DFT results

When trigonal LuInN2 (space group #156) is calculated with DFT (PBE) (remark: doubtful), the m_h* (harmonic average over directions) is 1.545 m_0.
When an atomically thin sheet of InGa5Te6 (-2.4% in-plane biaxial strain) is calculated with r2SCAN+D3(BJ), the ionisation energy is 5.1 eV.